an unsaturated bond on a Si atom bonded to three O atoms, close to the interface of SiO2 on Si0.75Ge0.25(110) strained to match Si (4.3 Å into the amorphous SiO2 from interface 2, total charge 0, reaction: Si• + HCl → Si-Cl + H) was studied in r2SCAN+rVV10 (remark: one path at one site in one model; an end point may not be fully relaxed; not checked against measurements), where its energy of the reaction-path starting point relative to the neutral dangling bond and HCl at infinite separation equals 0.25 eV, its ΔEFS vs. DB⁰ + HCl(g) equals -0.59 eV and its reaction energy from isolated reactants to isolated products equals -0.43 eV.